DFT results

Compound	System	Theory	Remark	Result
free pair of neutral arsenic and strontium atoms	zero of energy at infinitely separated atoms, lowest electronic state obtained	scalar-relativistic LDA	not checked against measurements	interatomic potential at 1.3 Å 45.78 eV; interatomic potential at 1.4 Å 30.31 eV; interatomic potential at 1.5 Å 20.05 eV; interatomic potential at 1.6 Å 13.21 eV; interatomic potential at 1.8 Å 5.181 eV; interatomic potential at 2 Å 1.159 eV
an isolated pair of neutral B and Ge atoms	lowest electronic state found, positive if the Ge end is positive	scalar-relativistic r²SCAN	-	μ at 1.4 Å separation 0.30 D; μ at 1.5 Å separation 0.31 D; μ at 1.6 Å separation 0.22 D
gas-phase reaction SnH3(nPr) → SnH3 + nPr	-	a collision-limit estimate on PBE0-D3(BJ)	not checked against measurements	log10 of the upper-bound first-order rate constant (s⁻¹) in the high-pressure limit at 200 °C -10.0; log10 of the upper-bound first-order rate constant (s⁻¹) in the high-pressure limit at 300 °C -4.9; log10 of the upper-bound first-order rate constant (s⁻¹) in the high-pressure limit at 400 °C -1.4
rutile TiO2	(100) film strained 50% of the way to the lattice of SnO2, space group Pnn2, the ideal rutile cell's axes	PBEsol on r²SCAN+rVV10 geometries	not checked against measurements	site-averaged aa component of the Ti Born effective charge tensor 5.99 e; average Z*bb(Ti) 6.41 e; mean titanium Born dynamical charge along c 6.73 e; site-averaged aa component of the O Born effective charge tensor -3.00 e; average Z*bb(O) -3.21 e; mean oxygen Born dynamical charge along c -3.37 e
4H-carborundum	iridium interstitial (Ir_i), spin-polarized, total moment 0 μB at charge state +1 and 1 μB at charge state 0	r2SCAN	such values missed their lab check	spectral width of the emission at T = 0 K (e⁻ capture, initial q = +1) 0.28 eV; PL band width W(0 K) for hole capture by the 0 state 0.31 eV
rutile (titanium(IV) oxide)	phosphorus interstitial (P_i)	r2SCAN	-	nearest-neighbour distance dNN of P (neighbour: O), charge +5 1.52 Å; nearest-neighbour distance dNN of P (neighbour: O), charge +4 1.52 Å
amorphous-phase In2O3	In atom (bonded to 6 O at 2.11 to 2.25 Å) (the lower in coupling of 2 such), pristine, quenched model 4	HSE06 on r²SCAN geometries	such values missed their lab check, which had only other elements; a learned potential made the glass	C_Q(¹¹⁵In) 123 MHz
Ti_4 cluster on the clean MgO(100) surface	most stable structure that is 3D or stands on the surface	r²SCAN+rVV10	-	shortest Ti-Ti internuclear distance in the cluster 2.47 Å; shortest bond length to surface O 2.00 Å; net Bader charge of the cluster 0.04 e; net spin magnetisation of the cluster by Hirshfeld partitioning 7.4 μ_B; cluster/support interaction energy with the isolated cluster kept at its adsorbed geometry (positive for attraction) 3.68 eV
gaseous Ir(CO)(NH3)	name: ammine(carbonyl)iridium	CCSD(T)//ωB97X-D3(BJ)	not checked against measurements	IE_v 7.67 eV; adiabatic ionization energy (AIE) 7.62 eV
V_O+2H complex in a-InGaZnO (In:Ga:Zn = 1:2:1)	-	r2SCAN	a learned potential made the glass; not checked against measurements	spread (1σ) over sites in the reaction energy per H of H2 gas filling the vacancy, with charge 0 empty and 0 filled and the Fermi energy at the CBM 0.14 eV; spread (1σ) over sites in the reaction energy per H of H2 gas filling the vacancy, with charge +2 empty and 0 filled and the Fermi energy at the CBM 0.27 eV
clean, fully strained Si0.5Ge0.5(001)-2×1, lattice-matched in plane to Si (strain −2.0%)	reaction SiH4(g) → SiH3* + H* (dissociative adsorption) at the two atoms of one dimer (bare Si and bare Si), 2.36 nm² surface cell	transition-state theory on HSE06-D3(BJ)//r²SCAN+rVV10	r2SCAN+rVV10 missed its lab check on barriers; one random arrangement of the alloy	decadic logarithm of the rate per available site in 1/s, from the gas phase over the barrier, at 1 Torr and 400 °C 3.4; decadic logarithm of the rate per available site in 1/s, from the gas phase over the barrier, at 1 Torr and 600 °C 3.4; decadic logarithm of the rate per available site in 1/s, from the gas phase over the barrier, at 1 Torr and 800 °C 3.4; decadic logarithm of the rate per available site in 1/s, from the gas phase over the barrier, at 1 Torr and 1000 °C 3.4; base-10 logarithm of the rate constant (s⁻¹) at 400 °C, with the adsorbed state as the initial state 8.7; base-10 logarithm of the rate constant (s⁻¹) at 600 °C, with the adsorbed state as the initial state 9.6
a-SiO2 with 4.1 OH/nm²	etch step (*O)2SiF2 + HF(g) → (*O)SiF3 + *OH (HF breaking the Si-O back bond; once the site has reacted with 1 HF), reactant-state bonds at one Si centre: r(Si–F) = 1.57/1.58 Å, r(Si–O) = 1.59/1.61 Å, cell area = 1.45 nm²	HSE06-D3(BJ)//r²SCAN+rVV10	r2SCAN+rVV10 missed its lab check on barriers; one patch of a glass that a learned potential made; one site of one small amorphous model; the surface is metastable, as it has a lower form	reaction barrier with respect to the adsorbed reactant 1.43 eV; apparent activation barrier relative to the separated reactants 0.83 eV; barrier height for the reverse reaction 1.41 eV
vitreous Ga2O3	one He atom, closest guest–host pair He···O at 1.98 Å, in one cell's bottleneck, bounded by a ring of 5 Ga plus 5 O and centred 1.52 Å from the nearest atom of the glass without the guest	r²SCAN on r²SCAN+rVV10 geometries	not checked against measurements; a learned potential made the glass	Ea for permeation (highest transition state on the easiest route through the glass vs. the free gas) 1.86 eV; energy barrier for diffusion along the easiest path through the glass (highest point minus lowest-energy site) 1.69 eV
free pair of neutral potassium and copper atoms	lowest electronic state obtained, classical binary collision, repulsive part of the potential only, energy in the centre-of-mass frame	scalar-relativistic ωB97M-V	not checked against measurements	σm at 100 eV 3.19 Å²; σm at 300 eV 1.88 Å²; σm at 1000 eV 1.00 Å²; σm at 3000 eV 0.492 Å²
m-hafnium(IV) oxide	silicon replacing hafnium (Si_Hf), charge +1, spin 1/2, about C1 symmetry, nucleus: O with 3 Hf at 2.07 to 2.15 Å, 4.2 Å from the atom with the most spin	HSE06	-	site-projected net spin of p character (PAW sphere) 0.010 electrons
an isolated pair of neutral Ti and Ga atoms	lowest electronic state found, relative to the separate atoms	scalar-relativistic PBE0	not checked against measurements	interatomic potential at 0.25 Å 7469.0 eV; interatomic potential at 0.3 Å 4831.0 eV; interatomic potential at 0.35 Å 3304.6 eV; interatomic potential at 0.4 Å 2361.9 eV; interatomic potential at 0.45 Å 1672.2 eV; interatomic potential at 0.5 Å 1181.2 eV
bare Ir(111) surface	N atom (bonded to 2 C and Zr, and to Ir of the surface; one of 2 alike) of intact adsorbed Zr(NMe2)4, coverage 0.98 × 10¹⁴ cm⁻²	PBEsol ΔSCF on r²SCAN+rVV10 geometries	its lab check passed, but had no case like this	nitrogen 1s electron binding energy below the Fermi level after calibration against a single experimental peak 398.15 eV
InP(100)-(2×2), ending in P dimers with one H each	etch step *In + *PH + HCl(g) + H2O(g) → *In-Cl + *PH-H + H2O(g) (HCl splitting its H-Cl bond over In and PH, with H2O as the proton's relay), 1.39 nm² cell	r²SCAN+rVV10	not checked against measurements; a lower path may exist	reaction barrier with respect to the adsorbed reactant 0.71 eV; apparent activation barrier relative to the separated reactants -0.22 eV; reverse activation barrier relative to the adsorbed products 1.01 eV
elementary step CHC* → C2* + H* on Si-terminated MoSi2(10-11) (hexagonal phase)	-	RPBE//rev-vdW-DF2	the barrier may be too low, as DFT didn't follow the whole path	Ea from the adsorbed reactant 1.83 eV
bare W(110)	reaction MoF6 → MoF5* + F* at a full inhibitor layer of 3-hexyne (bound by hexyne → C6H9* + ½ H2; 3.4 per nm²), less one molecule per cell,, 1.48 nm² cell, gas at 10 Pa	transition-state theory on rev-vdW-DF2//r²SCAN+rVV10	not checked against measurements; an unconfirmed saddle; with estimated vibrations	lg(k/s⁻¹) for the reaction starting from the adsorbed state, 400 °C 11.8
the aqueous cleavage of the Si-O bond of Si(NHSiH3)(OSiH3)(OH)-OSiH3 (a cluster model of silicon oxynitride) by OH⁻	3 further explicit waters, etchant at 1 mol/L, associative path	LC-ωPBE-D3(BJ)/SMD//B3LYP-D4	this method missed its lab check	Gibbs free energy of the reactant complex relative to the separated reactants at 25 °C -5.4 kJ mol⁻¹; Gibbs energy of activation for TS1 measured from the separated reactants (Si-O formation and H transfer, 25 °C) 44.4 kJ mol⁻¹; ΔGIM relative to the sum of the isolated reactants (adduct intermediate, T = 25 °C) 5.9 kJ mol⁻¹; relative free energy of TS2 at 25 °C (Si-O cleavage, separated reactants taken as zero) 34.2 kJ mol⁻¹; G_rel of the product complex (25 °C, reference: infinitely separated reactants) -2.3 kJ mol⁻¹
gas-phase dissociative ionization e⁻ + GaMeCl2 → GaCl2⁺ + CH3 + 2 e⁻	-	ωB97M-V//ωB97X-D3(BJ)	not checked against measurements	thermodynamic threshold (T = 0 K) 11.34 eV
the product complex of the gas-phase ligand exchange WOF4 + AlCl3 → WOClF3 + AlCl2F	singlet	r²SCAN-D4//ωB97X-D3(BJ) (ωB97X-V for some structures)	not checked against measurements	ΔH_298 with respect to the isolated reactants -128.1 kJ mol⁻¹
the gas-phase reaction ZnCl(OSiH3) → Zn(OSiH3) + Cl	-	a collision-limit estimate on PBE0-D3(BJ)	not checked against measurements	log10 of the upper-bound first-order rate constant (s⁻¹) in the high-pressure limit at 200 °C -30.4; log10 of the upper-bound first-order rate constant (s⁻¹) in the high-pressure limit at 300 °C -22.2; log10 of the upper-bound first-order rate constant (s⁻¹) in the high-pressure limit at 400 °C -16.4
HexSH adsorbed on bare Cu2O(111)	coverage 0.81 per nm², intact	ωB97M-V//r²SCAN+rVV10	not checked against measurements	adsorption energy (negative if bound) -2.23 eV
Al (single atom) / free-standing 1L h-BN with one V_B	relaxed adsorption geometry	r²SCAN+rVV10	this method missed its lab check	atom–sheet distance, measured from the sheet's mid-plane 0.63 Å
HfO2:(La,Mo) in the polar Pca2₁ phase, on 6.25% and 3.12% of cation sites respectively	stress-free, one Hf29La2MoO64 SQS, homogeneous ferroelectric reversal along the tetragonal-mediated path	r²SCAN+rVV10	not checked against measurements	polarisation switching barrier 49.7 meV per formula unit; total energy change on polarization reversal with the dopant configuration frozen -11.8 meV per formula unit; ferroelectric polarization Ps along c, half of the total reversal 2P_s 51.5 μC/cm²
rock-salt MgO with 2 Ca for Mg in 16 formula units	one quasi-random cell, stress-free, space group Fmmm, pseudocubic axes a ≤ b ≤ c	r²SCAN+rVV10	not checked against measurements	unit cell parameter a 4.275 Å; unit-cell dimension b 4.275 Å; lattice parameter c 4.276 Å; V/Z 19.54 Å^3; maximum deviation of the cell angles from 90° 0.2 °
a-InGaZnO (In:Ga:Zn = 1:3:2)	O atom (bonded to 1 In, 1 Ga and 1 Zn; to 1 In, 2 Ga and 1 Zn without the defect; 3.12 Å from the defect) at an O vacancy (charge 0; the missing O was bonded to 3 In and 1 Ga; nearest metals Ga at 1.7 Å, In at 2.2 Å, In at 2.5 Å, In at 2.6 Å and Zn at 3.1 Å)	LAK on r²SCAN geometries	such values missed their lab check; a learned potential made the glass	¹⁷O quadrupole coupling constant (C_Q) 5.36 MHz
a-InGaZnO4 (low density, 4.75 g/cc)	In atom (bonded to 5 O; 3.08 Å from the defect) at interstitial H (charge +1; as a hydroxyl; nearest metals Ga at 2.2 Å, Zn at 2.3 Å, Zn at 2.4 Å, In at 3.1 Å and Ga at 3.1 Å)	r2SCAN	such values missed their lab check, which had only other elements; a learned potential made the glass; includes a lasting rearrangement of the glass	C_Q(¹¹⁵In) -209 MHz; EFG asymmetry parameter η 0.85
a-Al2O3 (7.2 OH/nm²)	surface O atom (bonded to H and Al, and to Si of the adsorbate; donating an H bond to I; 0.3 Å below the adsorbate-free surface's top heavy atom) beside reacted SiI4 (split into I3Si (on O) and I (with no bond to the surface)), coverage 0.90 × 10¹⁴ cm⁻²	PBEsol ΔSCF on r²SCAN+rVV10 geometries	its lab check passed, but had no case like this; one small patch, and a learned potential made the glass; the surface is metastable, as it has a lower form; other products may be lower	oxygen 1s ionisation energy referred to the adsorbate-free surface's vacuum level after calibration against a single measured line 537.96 eV; O 1s core-level shift with respect to the substrate line 1.92 eV
monoclinic (P21/c) ZrO2 with Ag on 6.25% of the cation sites and compensating vacancies on 4.69% of the O sites	stress-free, one quasi-random Zr30Ag2O61 cell	HSE06	not checked against measurements	ε∞ (mean) 4.47